Calculated properties

- Cl_O defect in melt-quenched amorphous InGaZnO4 (quench rate: 270 K/ps), at an O site originally bonded to Zn at 1.87 Å, Zn at 1.98 Å, In at 2.08 Å, In at 2.22 Å: HSE (remark: a learned potential made the glass; not checked against measurements; one site in one model; includes a lasting rearrangement of the glass) transition level ε(+1/−1) measured down from the CBM -0.29 eV